Simulation summary

According to PBE, the (110) surface plane of zinc-blende cadmium monosulfide (F-43m) (8.2 Å slab) has an E_vac − E_CBM of 4.22 eV. Experimentally, CdS (P63mc) has an electron affinity of 4.5 eV (approximate value).